{"formula": "BaTi0.25Zr0.75O3/BaTiO3 on PbSnO3(001)", "xc": "a dielectric-dependent hybrid with spin–orbit coupling", "valence band step from BaTiO3 to BaTi0.25Zr0.75O3 [eV]": -0.628, "calculated band gap of BaTi0.25Zr0.75O3 [eV]": 4.38, "calculated band gap of BaTiO3 [eV]": 3.06}
{"formula": "SrZr0.25Hf0.75O3/SrHf0.25Ti0.75O3 on PbHf0.25Ti0.75O3(001)", "xc": "a dielectric-dependent hybrid with spin–orbit coupling", "valence band step from SrHf0.25Ti0.75O3 to SrZr0.25Hf0.75O3 [eV]": -0.472, "calculated band gap of SrZr0.25Hf0.75O3 [eV]": 6.16, "calculated band gap of SrHf0.25Ti0.75O3 [eV]": 3.70}